Task: estimate the HSE06 result for a neutral Ta vacancy (site 2 of 7) in ordered Ta$_{0.8125}$Nb$_{0.1875}$ (space group Amm2) (Nb-rich environment, 32 atoms per supercell) (remark: doubtful: it includes the strain energy of another functional's geometry).
Answer: formation enthalpy 2.82 eV

Q: What does PBEsol give for a neutral Bi antisite on the Mg site in Mg$_{3}$Rh$_{3}$Bi (space group R$\bar{3}$m) (relative to the pure elements, supercell of 28 atoms)?
A: The formation enthalpy is 1.48 eV.

Task: estimate the LDA result for a neutral native Ag interstitial in CaAgZnSi$_{2}$ (space group I$\bar{4}$m2) (relative to the pure elements, supercell of 25 atoms) (remark: doubtful: it includes the strain energy of another functional's geometry).
Answer: formation enthalpy 1.92 eV

Q: What does MACE-MPA-0 (machine-learned potential) give for a neutral Zn vacancy (site 8 of 8) in Zn8S3Se4Te (space group Pm) (32-atom cell, from the pure elements)?
A: The formation enthalpy is 2.49 eV.

Q: What does r2SCAN give for a neutral Sc vacancy (4-fold site) in YSc$_{4}$CuS$_{8}$ (space group R3m) (relative to the pure elements, supercell of 28 atoms)?
A: The formation enthalpy is 7.68 eV.

Q: What does LDA give for a neutral Zr vacancy in Zr$_{2}$PtPdAl$_{2}$ (space group P$\bar{6}$m2) (relative to the pure elements, supercell of 36 atoms) (remark: doubtful: it includes the strain energy of another functional's geometry)?
A: The formation enthalpy is 2.30 eV.

Task: estimate the MACE-MPA-0 (machine-learned potential) result for a neutral N interstitial in VIr$_{7}$ (space group Fm$\bar{3}$m) (Ir-rich environment, 32 atoms per supercell).
Answer: formation enthalpy 2.26 eV

Q: What does r2SCAN+rVV10 give for a neutral Au antisite on the In site (next to 1 Ag, 1 Au, 3 In and 4 Ni) in Ni$_{4}$AuAgIn$_{6}$ (space group P2/m) (relative to the pure elements, supercell of 36 atoms)?
A: The formation enthalpy is 0.57 eV.